Calculated properties

AlP in F-43m, No. 216, under (111)[1-10] shear, all other stress components relaxed; r²SCAN; strain perpendicular to the slip plane at a shear strain of 1.4%: 0.0 %; strain perpendicular to the slip plane at a shear strain of 3.5%: 0.0 %; strain perpendicular to the slip plane at a shear strain of 7%: 0.0 %; strain perpendicular to the slip plane at a shear strain of 10.5%: 0.1 %; strain perpendicular to the slip plane at a shear strain of 14%: 0.1 %; strain perpendicular to the slip plane at a shear strain of 17.5%: 0.0 %
Ga2O3 in R-3c, No. 167, α-Al2O3 structure type, shear plane (0001), shear direction [1-100], other σ_ij = 0; r²SCAN; strain perpendicular to the slip plane at a shear strain of 1.4%: 0.0 %; strain perpendicular to the slip plane at a shear strain of 3.5%: 0.1 %; strain perpendicular to the slip plane at a shear strain of 7%: 0.3 %; strain perpendicular to the slip plane at a shear strain of 10.5%: 0.6 %; strain perpendicular to the slip plane at a shear strain of 14%: 1.1 %; strain perpendicular to the slip plane at a shear strain of 14.9%: 1.3 %
NiAl in Pm-3m, in shear on (110) along [1-10], other stresses relaxed; r²SCAN; strain perpendicular to the slip plane at a shear strain of 21%: 2.1 %; strain perpendicular to the slip plane at a shear strain of 24.5%: 2.5 %; strain perpendicular to the slip plane at a shear strain of 28%: 2.9 %; strain perpendicular to the slip plane at a shear strain of 31.5%: 3.4 %; strain perpendicular to the slip plane at a shear strain of 35%: 4.0 %; strain perpendicular to the slip plane at a shear strain of 38.5%: 4.7 %
TiSi2 in P6222, C40 structure, in shear on (0001) along [01-10], other stresses relaxed; r²SCAN; strain perpendicular to the slip plane at a shear strain of 1.4%: 0.0 %; strain perpendicular to the slip plane at a shear strain of 3.5%: 0.0 %; strain perpendicular to the slip plane at a shear strain of 7%: 0.0 %; strain perpendicular to the slip plane at a shear strain of 10.5%: -0.1 %; strain perpendicular to the slip plane at a shear strain of 14%: -0.3 %; strain perpendicular to the slip plane at a shear strain of 17.5%: -0.7 %